Simulation summary

formula, symmetry, method, result, experiment
CdPd2Mg, P4/mmm, DFT-r2SCAN, density 8.92 g/cm3; energy relative to the most stable decomposition products 9 meV per atom; cohesion energy 3.34 eV atom⁻¹; total density of states (TDOS) at EF 0.24 per eV per atom, -
AuSb8, P-3m1, DFT-r2SCAN, density 7.32 g/cm3; cohesion energy 2.64 eV atom⁻¹; total density of states (TDOS) at EF 0.246 per eV per atom, -
Hf2ScSb, I-4, DFT-r2SCAN, density 9.59 g/cm3; energy relative to the most stable decomposition products 74 meV per atom; cohesion energy 5.35 eV atom⁻¹; total density of states (TDOS) at EF 0.79 per eV per atom, -
Y2S3, R-3c, DFT-r2SCAN, density 3.58 g/cm3; energy relative to the most stable decomposition products 20 meV per atom; cohesion energy 5.81 eV atom⁻¹, "Y2S3 (P21/m): cohesive energy 5.91 eV per atom (heats of formation); Y2S3 (δ, P21/m): density 3.87 g/cm³"
Pb3Ba4, I-43d, r²SCAN+rVV10, density 6.58 g/cm3; energy relative to the most stable decomposition products 173 meV per atom; cohesion energy 3.20 eV atom⁻¹; total density of states (TDOS) at EF 1.16 per eV per atom, -
HgSrF4, C2/c, DFT-r2SCAN, density 6.49 g/cm3; energy relative to the most stable decomposition products 5 meV per atom; cohesion energy 3.88 eV atom⁻¹, -
AuKPo, Pmma, DFT-PBEsol, density 6.82 g/cm3, -
Hg2CaNa, Fm-3m, DFT-r2SCAN, density 7.57 g/cm3; energy relative to the most stable decomposition products 35 meV per atom; cohesion energy 1.42 eV atom⁻¹; total density of states (TDOS) at EF 0.67 per eV per atom, -
BeZrSi, P-6m2, r²SCAN+rVV10, density 4.91 g/cm3; energy relative to the most stable decomposition products -103 meV per atom; cohesion energy 5.69 eV atom⁻¹; total density of states (TDOS) at EF 0.10 per eV per atom, "BeZrSi (filled NiAs type, P63/mmc): density 4.95 g/cm³ (X-ray diffraction)"
Ga2GeS5, C2, DFT-r2SCAN, density 3.42 g/cm3; energy relative to the most stable decomposition products 35 meV per atom, -
MoNCl, C2/m, vdW-DF-cx, density 4.91 g/cm3; energy relative to the most stable decomposition products 238 meV per atom; total density of states (TDOS) at EF 0.50 per eV per atom, -
KRbCs2I4, P4/mmm, r²SCAN+rVV10, density 4.31 g/cm3; energy relative to the most stable decomposition products 17 meV per atom; cohesion energy 2.88 eV atom⁻¹, -